Simulation summary

When the reaction MoO2Br2 → MoO2Br* + Br* on clean W(110) surface (supercell area of 1.13 nm²) is calculated with rev-vdW-DF2//r2SCAN+rVV10 (remark: not checked against measurements), the E(adsorbed products) − E(separated reactants) is -5.16 eV.

When the reaction Ru(cymene)(chd·H)* + H2 → RuH(cymene)* + chd·H2 on amorphous Si3N4 with 4.3 NH2 and 4.3 NH per nm², carrying the product of N-H* + Ru(cymene)(chd) → N-Ru(cymene)(chd·H)* (supercell area of 1.16 nm²) is calculated with r2SCAN+rVV10 (remark: not checked against measurements; its edge-sharing tetrahedra may be unusually reactive; one patch of a glass that a learned potential made; the reference surface relaxed to a lower form; the slab has a lower form; the surface rearranged as it relaxed), the ΔE$_{rxn}$ (separated reactants → separated products) is 1.19 eV.

We ran r2SCAN+rVV10 on the reaction [C6H6N]* + Ir(MeCp)(chd) → MeCp* + [C6H6N]Ir(chd) (Ir(MeCp)(chd) = (1,3-cyclohexadiene)(methylcyclopentadienyl)iridium) at a full inhibitor layer of aniline (bound by aniline → C6H6N* + ½ H2; 5.4 per nm²), less one molecule per cell, on clean Cu(111) surface (supercell area of 1.48 nm²) (remark: not checked against measurements) and found that its E(adsorbed products) − E(separated reactants) is 1.09 eV and its ΔE$_{rxn}$ (separated reactants → separated products) is 2.39 eV.

When the reaction [C11H19O2]* + Mo(CO)6 → [C11H19O2]Mo(CO)5* + CO at a full inhibitor layer of 2,2,6,6-tetramethyl-3,5-heptanedione (enol) (bound by Hthd → C11H19O2* + ½ H2; 1.7 per nm²) on pristine (100) surface of TiN (supercell area of 1.78 nm²) is calculated with rev-vdW-DF2//r2SCAN+rVV10 (remark: not checked against measurements), the ΔE$_{rxn}$ (separated reactants → separated products) is 1.63 eV.

When the reaction [C8H17O3P]* + HfCl4 → Cl* + [C8H17O3P]HfCl3* at a full inhibitor layer of octylphosphonic acid (bound by OctPO3H2 + OH* → PC8H17O3* + H* + H2O; 5.0 per nm²) on a-HfO$_{2}$ (6.7 OH/nm²) (supercell area of 1.19 nm²) is calculated with optB88-vdW//r2SCAN+rVV10 (remark: not checked against measurements; one patch of a glass that a learned potential made; the reference layer relaxed to a lower form), the E(adsorbed products) − E(separated reactants) is 0.70 eV.

We ran rev-vdW-DF2//r2SCAN+rVV10 on the reaction [C7H5O2]* + MoO2Cl2 → Cl* + [C7H5O2]MoO2Cl at a full inhibitor layer of benzoic acid (bound by PhCOOH + OH* → C7H5O2* + H2O; 3.4 per nm²), less one molecule per cell, on a-SiO$_{2}$ (4.1 OH/nm²) (supercell area of 1.45 nm²) (remark: not checked against measurements; one patch of a glass that a learned potential made; the slab has a lower form) and found that its ΔE$_{rxn}$ (separated reactants → separated products) is 0.62 eV.

When the reaction C8H17S* → C8H17* + S* at a full inhibitor layer of 1-octanethiol (bound by OctSH → C8H17S* + ½ H2; 5.7 per nm²) on bare Ru(0001) (1.57 nm² cell) is calculated with optB88-vdW//r2SCAN+rVV10 (remark: r2SCAN+rVV10 missed its lab check on layers' densities and losses; the products may lie far above their lowest places), the ΔE$_{r}$ (products adsorbed on the surface) is 0.37 eV.

When the reaction Ru(EtCp)2 → C14H17Ru* + H* (by C-H scission; Ru(EtCp)2 = bis(ethylcyclopentadienyl)ruthenium) at a full inhibitor layer of butylphosphonic acid (bound by BuPO3H2 + OH* → PC4H10O3* + H2O; 3.4 per nm²) on amorphous MoO$_{3}$ with 4.1 × 10¹⁴ OH/cm² (model of Mo native oxide) (supercell area of 1.46 nm²) is calculated with optB88-vdW//r2SCAN+rVV10 (remark: not checked against measurements; one patch of a glass that a learned potential made), the E(adsorbed products) − E(separated reactants) is 0.05 eV.

We ran r2SCAN+rVV10 on the reaction MoCl5 → MoCl4* + Cl* at a full inhibitor layer of iodoethane (bound by EtI → C2H5* + I*; 2.6 per nm²), less one molecule per cell, on bare Mo(110) (1.54 nm² cell) (remark: not checked against measurements; the inhibitors move aside, over an unknown barrier) and found that its E(adsorbed products) − E(separated reactants) is -5.99 eV.

We ran r2SCAN+rVV10 on the reaction Hf(NEtMe)4 → Hf(NEtMe)3* + NEtMe* (Hf(NEtMe)4 = tetrakis(ethylmethylamido)hafnium) on bare Co(0001) (1.47 nm² cell) (remark: not checked against measurements) and found that its reaction energy to the adsorbed products relative to the separated reactants (annealed surface) is -3.05 eV.

We ran HSE06-D3(BJ)//r2SCAN+rVV10 on the reaction N-H* + Ru(dmbd)(CO)3 → N-Ru(CO)3(dmbd·H)* (Ru(dmbd)(CO)3 = tricarbonyl(2,3-dimethylbutadiene)ruthenium) on Si(100)-(2×1):NH$_{2}$,H (one pair per dimer, NH$_{2}$ confined to one side of the dimer row) (supercell area of 1.18 nm²) (remark: not checked against measurements) and found that its E(adsorbed products) − E(separated reactants) is 0.53 eV.

We ran r2SCAN+rVV10 on the reaction O-H* + MoCl5 → O-MoCl4* + HCl on hydroxylated rutile SnO2(110), with 4.7 terminal OH and 4.7 bridging OH per nm² (1.29 nm² cell) (remark: not checked against measurements; other bonds change too; sensitive to the slab's thickness) and found that its E(adsorbed products) − E(separated reactants) is -1.30 eV, its ΔE$_{rxn}$ (separated reactants → separated products) is -0.99 eV and its energy cost of desorbing the volatile by-product is 0.30 eV.

We ran optB88-vdW//r2SCAN+rVV10 on the reaction O-H* + Ru(EtCp)2 → O-Ru(EtCp)* + EtCpH (Ru(EtCp)2 = bis(ethylcyclopentadienyl)ruthenium) on Si$_{0.5}$Ge$_{0.5}$(100) with OH on each dimer's Si and H on its Ge, on alternate sides of the row (supercell area of 1.22 nm²) (remark: not checked against measurements; one random arrangement of the alloy) and found that its E(adsorbed products) − E(separated reactants) is 0.00 eV, its ΔE$_{rxn}$ (separated reactants → separated products) is 1.74 eV, its annealed-surface reaction energy, separated reactants to separated products is 1.17 eV and its energy cost of desorbing the volatile by-product is 1.74 eV.